Computed values

Compound & Symmetry & Functional & Volume [Å³ per atom] \\
\hline
AcRuO3 & No. 62 & r2SCAN meta-GGA & 13.1 \\
TaNb6PdSe & No. 129 & rev-vdW-DF2 & 17.9 \\